CaInAlSe4 (I-4, No. 82); LDA (remark: doubtful: it relaxed to a cell whose proportions differ from the given one's by over 8%); computed smallest valence-to-conduction band gap at the same k-point 2.399 eV
LaNiRhSn2 (P4/nmm, No. 129), -4.5% biaxial strain in the (001) plane; LDA (remark: doubtful); near-Fermi-level density of states (DOS, window half-width ≈ 0.2 eV) 0.560 states/eV per atom
ScAgSe2 (P3m1, No. 156); PBEsol; θD from elastic constants 206.1 K
Sb4SSe5 (C2/m, No. 12), -3.6% biaxial strain in the (001) plane; PET-MAD-S 1.6 (machine-learned potential); average volume per atom 27.6 Å3/atom